Relaxed structures from a DFT study of a free-standing (-111) film of 6 cation layers cut from monoclinic (P21/c) Hf0.5Zr0.5O2; Hf and Zr in alternate planes, with 2 H2O taken up on each face per 44 Å² cell

They can include metastable forms, forms that only their symmetry keeps from distorting, and reference structures, such as a clean host or a free molecule. Many lattices were held, and may come from another functional. Learned potentials proposed many of the starting structures, and made any amorphous part.

A film (8 H, 12 Hf, 52 O and 12 Zr atoms), relaxed in r2SCAN+rVV10:
84
Lattice="6.7262 0 0 3.2387 6.5365 0 0 0 34.9" pbc="T T F"
H 1.575 0.746 6.995
H 5.047 0.185 7.213
H 3.821 1.164 7.231
O 4.83 1.126 7.292
O 2.23 1.183 7.545
H 8.384 3.474 7.789
O 8.451 4.325 8.251
O 5.55 3.601 8.812
O 0.144 0.071 8.971
Zr 3.625 4.49 9.346
Hf 5.378 1.569 9.454
O 3.423 2.447 9.469
Zr 2.064 0.891 9.619
O 7.26 6.486 9.623
Hf 7.04 4.497 9.937
O 7.33 2.321 10.224
O 5.133 5.433 10.514
O 2.292 4.597 10.832
O 5.161 1.84 11.478
O 2.353 1.146 11.882
O 6.849 4.263 12.062
Zr 7.105 2.044 12.379
O 0.189 0.007 12.564
Hf 5.361 5.678 12.671
Zr 8.836 4.994 12.844
O 4.076 4.082 12.91
Hf 3.863 2.063 13.068
O 7.323 6.409 13.409
O 1.887 2.988 13.614
O 5.796 2.176 13.964
O 5.146 6.047 14.669
O 9.093 5.265 15.045
O 3.619 1.85 15.218
Zr 7.101 6.181 15.563
O 6.915 4.138 15.668
Hf 2.128 3.253 15.806
Zr 5.606 2.583 15.968
O 0.836 1.683 16.093
Hf 3.856 6.197 16.253
O 4.095 4.002 16.555
O 5.376 0.578 16.775
O 5.795 6.292 17.144
O 1.911 3.647 17.798
O 5.859 2.857 18.195
O 3.617 5.987 18.392
Zr 3.873 3.776 18.699
O 3.679 1.737 18.836
Hf 5.615 0.854 18.981
Zr 2.366 0.188 19.144
O 7.563 5.817 19.253
Hf 7.353 3.792 19.39
O 0.853 1.602 19.733
O 5.38 4.709 19.923
O 2.56 3.899 20.269
O 5.399 1.216 20.982
O 2.622 0.445 21.357
O 7.115 3.58 21.536
Zr 7.347 1.369 21.892
O 3.679 5.875 22.032
Hf 5.624 4.978 22.102
O 4.317 3.409 22.347
Zr 2.369 4.296 22.275
Hf 4.112 1.391 22.575
O 7.59 5.724 22.893
O 2.154 2.286 23.089
O 6.026 1.597 23.469
O 5.425 5.31 24.111
O 2.601 4.521 24.444
O 3.87 1.117 24.722
Zr 7.408 5.462 25.032
Hf 2.424 2.528 25.317
O 1.067 0.963 25.417
O 7.221 3.47 25.385
Zr 5.831 1.855 25.515
Hf 4.102 5.464 25.591
O 4.312 3.37 25.998
O 8.919 6.35 26.156
O 5.926 5.656 26.714
H 5.967 6.534 27.135
O 2.295 2.126 27.361
H 7.429 2.2 27.737
O 6.421 2.266 27.712
H 6.231 3.21 27.814
H 2.959 2.56 27.905

A film (8 H, 12 Hf, 52 O and 12 Zr atoms), relaxed in r2SCAN+rVV10:
84
Lattice="6.7262 0 0 3.2387 6.5365 0 0 0 35.2" pbc="T T F"
H 3.107 5.322 7.014
O 3.935 4.914 7.291
H 4.614 5.705 7.391
H 3.146 0.141 7.604
O 2.236 0.232 7.901
H 8.153 3.62 7.943
O 8.304 4.362 8.536
O 5.556 3.512 9.139
O 6.767 0.161 9.338
O 3.357 2.392 9.515
Zr 3.621 4.46 9.472
Zr 2.014 0.852 9.911
Hf 5.341 1.562 9.886
O 7.256 6.508 9.999
Hf 7.02 4.49 10.236
O 7.337 2.332 10.578
O 5.089 5.4 10.763
O 2.295 4.566 11.063
O 5.132 1.91 11.811
O 2.36 1.145 12.164
O 6.84 4.278 12.366
Zr 7.12 2.064 12.696
O 0.177 0.027 12.811
Hf 5.353 5.682 12.944
Zr 8.844 5.006 13.071
O 4.062 4.1 13.216
Hf 3.835 2.074 13.396
O 7.327 6.425 13.686
O 1.884 2.997 13.902
O 5.785 2.181 14.267
O 5.142 6.077 14.936
O 9.09 5.282 15.319
O 3.607 1.867 15.522
Zr 7.106 6.192 15.835
O 6.909 4.155 15.954
Hf 2.121 3.283 16.098
Zr 5.602 2.6 16.264
O 7.561 1.704 16.383
Hf 3.854 6.216 16.527
O 4.092 4.025 16.84
O 5.375 0.591 17.057
O 5.795 6.304 17.42
O 1.908 3.674 18.086
O 5.858 2.878 18.483
O 3.617 6.008 18.673
Zr 3.872 3.8 18.986
O 3.678 1.758 19.111
Hf 5.615 0.873 19.263
Zr 2.365 0.209 19.419
O 7.562 5.839 19.538
Hf 7.35 3.814 19.677
O 0.855 1.623 20.014
O 5.379 4.731 20.207
O 2.56 3.919 20.554
O 5.401 1.24 21.263
O 2.624 0.469 21.638
O 7.116 3.602 21.821
Zr 7.351 1.392 22.173
O 3.681 5.897 22.313
Hf 5.626 5.003 22.385
O 4.321 3.433 22.632
Zr 2.372 4.319 22.559
Hf 4.115 1.414 22.856
O 7.593 5.746 23.176
O 2.157 2.31 23.371
O 6.03 1.615 23.751
O 5.428 5.337 24.394
O 2.606 4.546 24.727
O 3.873 1.141 25.004
Zr 7.412 5.486 25.314
Hf 2.429 2.553 25.6
O 1.072 0.988 25.705
O 7.224 3.493 25.659
Zr 5.835 1.88 25.796
Hf 4.106 5.489 25.875
O 4.317 3.395 26.279
O 8.922 6.374 26.439
O 5.931 5.675 26.998
H 2.736 0.015 27.422
O 2.297 2.161 27.644
H 7.432 2.234 28.018
O 6.424 2.299 27.993
H 6.232 3.242 28.091
H 2.962 2.595 28.186

A film (8 H, 12 Hf, 52 O and 12 Zr atoms), relaxed in r2SCAN+rVV10:
84
Lattice="6.7262 0 0 3.2387 6.5365 0 0 0 34.9" pbc="T T F"
H 5.068 4.55 6.982
H 2.809 1.088 7.084
O 4.27 5.079 7.117
H 4.591 6.055 7.135
O 1.982 0.876 7.525
H 8.244 3.531 7.718
O 8.351 4.31 8.277
O 5.578 3.504 8.836
O 6.762 0.155 9.106
Zr 3.61 4.51 9.217
O 3.38 2.452 9.353
Zr 2.002 0.907 9.625
Hf 5.334 1.568 9.61
O 7.211 6.521 9.557
Hf 7.028 4.508 9.944
O 7.334 2.353 10.321
O 5.109 5.424 10.47
O 8.995 4.65 10.796
O 5.134 1.852 11.543
O 2.36 1.147 11.901
O 6.833 4.286 12.085
Zr 7.116 2.066 12.427
O 0.183 0.032 12.578
Hf 5.351 5.686 12.672
Zr 8.836 5.012 12.81
O 4.056 4.094 12.904
Hf 3.833 2.077 13.126
O 7.324 6.424 13.426
O 1.88 3.004 13.633
O 5.777 2.207 13.994
O 5.144 6.044 14.671
O 9.089 5.273 15.056
O 3.603 1.86 15.249
Zr 7.103 6.183 15.57
O 6.91 4.148 15.704
Hf 2.119 3.273 15.831
Zr 5.6 2.591 15.996
O 7.558 1.691 16.097
Hf 3.853 6.205 16.26
O 4.09 4.013 16.575
O 5.373 0.584 16.789
O 5.79 6.305 17.152
O 1.907 3.649 17.821
O 5.856 2.863 18.216
O 3.614 5.993 18.404
Zr 3.87 3.784 18.719
O 3.677 1.744 18.852
Hf 5.612 0.858 18.995
Zr 2.363 0.194 19.153
O 7.559 5.822 19.263
Hf 7.348 3.797 19.41
O 0.851 1.606 19.748
O 5.376 4.716 19.939
O 2.556 3.908 20.286
O 5.397 1.218 20.996
O 2.62 0.449 21.37
O 7.112 3.584 21.552
Zr 7.346 1.372 21.906
O 3.677 5.879 22.05
Hf 5.621 4.984 22.117
Zr 2.367 4.299 22.293
O 4.315 3.413 22.36
Hf 4.11 1.394 22.589
O 7.588 5.727 22.908
O 2.152 2.29 23.104
O 6.024 1.602 23.483
O 5.423 5.312 24.126
O 2.6 4.524 24.459
O 3.868 1.12 24.736
Zr 7.406 5.465 25.048
Hf 2.422 2.53 25.331
O 1.065 0.965 25.428
O 7.219 3.472 25.4
Zr 5.829 1.857 25.529
Hf 4.1 5.466 25.606
O 4.31 3.373 26.013
O 8.917 6.353 26.17
O 5.924 5.66 26.728
H 2.726 0.002 27.148
O 2.295 2.122 27.374
H 7.428 2.196 27.75
O 6.42 2.263 27.726
H 6.232 3.207 27.83
H 2.959 2.555 27.918
